| Formula | Space group | Case | Theory | Remark | Result | experiment |
|---|---|---|---|---|---|---|
| Al₂ZnAgLa | Imm2 | - | DFT (r2SCAN) | - | bulk resistivity at room temperature 19.6 uOhm cm | - |
| SnPbAgLiS₂Se₂ | P1 | - | DFT-PBEsol | - | compression modulus 32 GPa | - |
| GaAgGeSe₄ | I4̄ | +2.4% uniaxial strain along [100] | DFT-PBEsol | doubtful | mean high-frequency relative permittivity 9.579; direction-averaged n(0) 3.095 | - |
| ZrVPb | I4/mmm | - | hybrid DFT (HSE06) | - | compression modulus 130 GPa | - |
| ScLaGe₂O₇ | C2 | - | GW (G₀W₀@r2SCAN) | - | calculated bandgap 6.34 eV | - |
| PbZnAg₂Te₄ | I4̄ | - | DFT (r2SCAN) | - | lowest optical-branch frequency at the BZ center (negative for an imaginary mode) 29.11 cm⁻¹ | - |
| Zn₄Be₄S₅Se₃ | R3m | - | HISS | - | calculated Eg (direct) 3.738 eV | - |
| V2Pd3 | I4/mmm | - | DFT-PBEsol | - | enthalpy of formation -0.25 eV per atom | - |
| PdMoHf₄ | P4/mmm | on the lattice of Ti4MoPd | DFT (r2SCAN) | - | density of states within about 0.2 eV of the Fermi energy 0.873 states/eV per atom; direction-averaged Drude plasma frequency 5.287 eV; basal-plane Drude plasma energy ħω_p 5.685 eV; ωp ∥ c 4.384 eV; orientationally averaged ρλ figure of merit 8.230 10⁻¹⁶ Ω m²; bulk resistivity × MFP, basal plane 7.017 10⁻¹⁶ Ω m² | - |
| indium germanate (In₂Ge₂O₇) | P2₁/c | - | DD-r2SCANH | - | calculated bandgap 5.17 eV | In2Ge2O7 (C2/m): band gap 4.43 eV |
| ZrMn₂CdO₆ | R3 | - | DFT (r2SCAN) | - | calculated bandgap 0.46 eV | - |
| Ga₂In₃P₂As₃ | C2 | - | DFT-PBEsol | - | compression modulus 65 GPa | - |
| barium oxide (BaO) | P6₃/mmc | - | DFT-PBEsol | - | energy difference ΔE with respect to the P63mc phase -50.09 meV per atom | - |
| Al₄CdAs₄S | R3m | - | AM05 | - | mean atomic volume 23.3 Å^3/atom | - |
| MgRb₂SiO₄ | I4̄2m | - | DFT (r2SCAN) | - | enthalpy of formation -2.34 eV per atom | - |
| rhombohedral perovskite CuLaO₃ | - | +2.4% uniaxial strain along [11-20] | MACE-MPA-0 (machine-learned potential) | - | lowest optical-branch frequency at the BZ center (negative for an imaginary mode) 71.05 cm⁻¹ | - |
| AgCuBa₂N | P4/mmm | - | DFT-PBEsol | - | density of states within about 0.2 eV of the Fermi energy 0.563 states/eV per atom; polycrystalline shear modulus in the Voigt-Reuss-Hill approximation 25.75 GPa; E_VRH 66.61 GPa; elastic constant C11 95.08 GPa; elastic constant C12 25.92 GPa; elastic constant C13 24.88 GPa | - |
| LiLa2AuO2Te2 | P-4m2 | - | MACE-MPA-0 (machine-learned potential) | - | enthalpy of formation -2.15 eV per atom | - |
| Mg₂BrI₃ | Pm | - | MACE-MPA-0+D3(BJ) (machine-learned potential) | - | compression modulus 17 GPa | - |
| GaInPAs | Pmm2 | - | DFT-PBEsol | without LO-TO splitting | highest Γ-point phonon frequency 319 cm⁻¹ | - |
| Co₂Ca₂BSi | C2/m | - | PBEsol+DMFT | - | calculated bandgap 0.00 eV | - |
| Rb₄HCl₃ | Cmmm | at 4 GPa | DFT (r2SCAN) | without LO-TO splitting | highest Γ-point phonon frequency 625 cm⁻¹ | - |
| AlAuZr | P6₃mc | - | PET-OMat-S (machine-learned potential) | - | enthalpy of formation -0.65 eV per atom | - |
| monoclinic gallium oxide | - | -2% uniaxial strain along [010] | PET-MAD-S 1.6 (machine-learned potential) | - | strain energy per atom 3.794 meV per atom; longitudinal stress in uniaxial tension (+) or compression (−) -5.793 GPa | - |
| HfGe2 | Cmcm | -4.5% biaxial strain in the (010) plane | r2SCAN+SOC | - | density of states within about 0.2 eV of the Fermi energy 0.283 states/eV per atom; strain energy per atom 62.30 meV per atom; half-trace of the in-plane stress tensor (compression negative) -13.44 GPa | - |
| WOBr₂I₂ | C2/m | - | rVV10 | - | enthalpy of formation -1.10 eV per atom | - |
| Zn₂AlFe₉ | P3̄m1 | - | DFT (r2SCAN) | - | density of states within about 0.4 eV of the Fermi energy 0.595 states/eV per atom; spin polarization P close to the Fermi level -65.34 %; highest zone-center phonon frequency of the computed cell 364.6 cm⁻¹; maximum spin magnetic moment on a single atom 2.682 μB; mixing energy relative to Fe₃Zn and Fe₃Al in the Pm3̄m structure -2.691 meV per atom | - |
| YAgSi | P-6m2 | - | hybrid DFT (HSE06) | - | density of states within about 0.2 eV of the Fermi energy 0.402 states/eV per atom; average Fermi velocity 6.399 10⁵ m/s | - |
| tetragonal Fe2B | I4/mcm | at 16 GPa | HSE03 | - | calculated bandgap 0.00 eV | Fe2B (I4/mcm) at ambient pressure: band gap 0 eV (a metal, no gap) |
| Ta4NiAl | I422 | - | DFT (r2SCAN) | - | mean atomic volume 16.3 Å^3/atom | - |
| Be₂LiNaSb₂ | P3̄m1 | - | DFT-PBEsol | - | static εr 16.0 | - |
| HgCd₅Se₄Te₂ | P3m1 | +4.5% uniaxial strain along [11-20], other dimensions held | DFT (r2SCAN) | - | lowest optical-branch frequency at the BZ center (negative for an imaginary mode) 17.82 cm⁻¹ | - |